Task: estimate the r2SCAN result for V2Cr2C3 (space group C2/m) (under biaxial strain of +1.5% in the (001) plane).
Answer: unit-cell parameter a 9.780 Å, b-axis lattice constant 2.940 Å, lattice parameter c 5.001 Å, density 5.773 g cm⁻³, mean distance to the closest neighbouring atom 1.971 Å and shortest C–X distance (X in the first shell) 1.952 Å

Task: estimate the rev-vdW-DF2 result for AlBN2 (space group Aem2).
Answer: theoretical smallest direct gap 3.299 eV